Computed values

* tetragonal Sc4Mn4PbSi3 (I4mm), spins ferromagnetic: optB88-vdW magnetic moment per atom 0.70 Bohr magnetons per atom
* InBi (P4/nmm), +4.5% biaxial strain in the (100) plane: MACE-MPA-0 (machine-learned potential) lowest ω_opt(Γ) (< 0 if imaginary) 30.86 cm-1
* triclinic C16H20S2 (P-1): rVV10 (remark: doubtful: the cell isn't fully relaxed) lowest ω_opt(Γ) (< 0 if imaginary) 50.75 cm-1
* orthorhombic Pd6AuCu2Sn3 (Pmmm), -2.25% biaxial strain in the (010) plane, other dimensions held: DFT (PBEsol) lowest ω_opt(Γ) (< 0 if imaginary) 64.80 cm-1
* CuBS2 (P21), +1.5% uniaxial strain along [001]: v2-sregTM (remark: doubtful) hole effective mass (harmonic mean over directions) 1.764 m0
* GaB2NP2 (P3m1): DFT (r2SCAN) density ρ 3.932 g cm⁻³, nearest-neighbor distance averaged over all atoms 1.834 angstrom, lattice parameter a 3.205 angstrom, unit-cell parameter c 7.940 angstrom, average first-shell bond length around the P site 1.971 angstrom
* tetragonal Cu2BiAlSe4 (I-42m), on the lattice of Cu2TlAlSe4: DFT (r2SCAN) nearest-neighbor distance averaged over all atoms 2.438 angstrom, ⟨d_NN⟩ (Bi site, 4-fold coordination) 2.806 angstrom
* MoWCoNi2Si4 (C2), at 8 GPa: r2SCAN+SOC calculated band gap 0.00 eV
* rhombohedral KTiTe2 (R3m), on the lattice of KZrTe2: hybrid DFT (HSE06) magnetic moment per atom 0.25 Bohr magnetons per atom
* trigonal Mn2RuC6As6 (P-31m): DFT (PBEsol) (remark: not the ground state) mean atomic volume 19.8 Å³/atom
* rhombohedral Al4C3 (R-3m), +1.12% shear strain between [0001] and [11-20]: DFT (PBEsol) (remark: doubtful) electron band mass 0.35 m0
* trigonal Eu2H3I (P-3m1): DFT (PBEsol) lowest ω_opt(Γ) (< 0 if imaginary) 76.45 cm-1
* tetragonal SrCuMnGe2 (I-4m2), +3% uniaxial strain along [001]: HSEsol calculated band gap 0.00 eV
* tetragonal La2Sc2In2O (I4/mmm): hybrid DFT (HSE06) mean atomic volume 24.9 Å³/atom
* orthorhombic CoGeO3 (Cmcm): CHGNet 0.3.0 (machine-learned potential) (remark: not the ground state) lowest ω_opt(Γ) (< 0 if imaginary) -130.5 cm-1
* monoclinic C7H4NiO2S7 (C2/c), at 1 GPa: MACE-MPA-0+D3(BJ) (machine-learned potential) lowest ω_opt(Γ) (< 0 if imaginary) 36.21 cm-1